Calculated properties

Formula & Space group & System & Functional & Remark & Result \\
\hline
ordered Zr$_{0.5}$Hf$_{0.5}$Si & Pmmm, No. 47 & in the ZrTiSi$_2$ lattice & PBE & - & mean Fermi velocity 5.524 10⁵ m/s \\
AgAl & P$\bar{6}$m2, No. 187 & +2.4% strain applied along the [0001] axis & PBE & - & mean Fermi velocity 9.725 10⁵ m/s; uniaxial stress, positive in tension 2.908 GPa \\
CuBiNF & R3m, No. 160 & in the CuBiNH lattice & WC & - & mean Fermi velocity 2.120 10⁵ m/s \\
InGaNSb & P3m1, No. 156 & -3% isotropic strain within the (0001) plane & LAK & doubtful & mean Fermi velocity 5.252 10⁵ m/s \\
hexagonal close-packed Ni & - & - & PBE & doubtful & mean Fermi velocity 2.073 10⁵ m/s \\
ordered Zr$_{0.5}$Ti$_{0.5}$N & P$\bar{6}$m2, No. 187 & P3m1 symmetry prior to optimization & PBEsol & doubtful & mean Fermi velocity 4.263 10⁵ m/s \\
L12 TiPd3 & Pm-3m & - & PBE & - & mean Fermi velocity 2.398 10⁵ m/s \\
NaCl-type CdSe & - & - & PBEsol & - & mean Fermi velocity 4.415 10⁵ m/s \\